First-principles data

Crystal & System & Functional & Remark & Result \\
\hline
bare, unpassivated (001) surface of the C54 polymorph of TiSi$_2$ & surface Ti atom (bonded to 8 Si, and to N of the adsorbate; level with the adsorbate-free surface's top heavy atom) beside intact adsorbed pyridine, coverage 0.64 per nm² & PBEsol ΔSCF on r²SCAN+rVV10 geometries & its lab check passed, but had no case like this; the thin slab distorts; the surface is metastable, as it has a lower form; its calibration, in a metal, may not carry over & core-level Ti 2p3/2 binding energy (from the Fermi level, calibrated to one measured line) 453.91 eV \\
clean (100) surface of TiN & surface Ti atom (bonded to 5 N, and to Cl of the adsorbate; 0.1 Å above the adsorbate-free surface's top heavy atom; one of 2 alike) beside reacted Cl2 (split into 2 × Cl (on Ti)), coverage 0.86 per nm² & r²SCAN ΔSCF on r²SCAN+rVV10 geometries & its lab check passed, but had no case like this; its calibration, in a metal, may not carry over; other products may be lower & core-level Ti 2p3/2 binding energy (from the Fermi level, calibrated to one measured line) 455.35 eV \\
m-phase HfO$_2$(010) film between TiN(001) contacts with 7.5 added oxygen atoms per square nanometer & Ti atom (bonded to 3 O at 1.85 to 2.14 Å and 4 N at 2.20 to 2.42 Å; 0.6 Å outside the electrode's outer plane) in a stack & r²SCAN ΔSCF & atoms' shifts narrowly missed their lab check; one small model of the interface & core-level Ti 2p3/2 binding energy (from the Fermi level, calibrated to one measured line) 456.64 eV; core-level Ti 2p binding-energy shift (relative to the mean line inside the electrode) 1.49 eV \\
hydroxylated anatase TiO2(001), with 4.7 terminal OH per nm² & surface Ti atom (bonded to 5 O, and to S of the adsorbate; 1.6 Å below the adsorbate-free surface's top heavy atom) beside intact adsorbed EtSH, coverage 0.78 per nm² & r²SCAN ΔSCF on r²SCAN+rVV10 geometries & its lab check passed, but had no case like this; the real surface's full reconstruction is left out; its calibration, in a metal, may not carry over; less sure for a transition metal in a compound & core-level Ti 2p3/2 binding energy (from the vacuum level of the adsorbate-free surface, calibrated to one measured line) 463.29 eV \\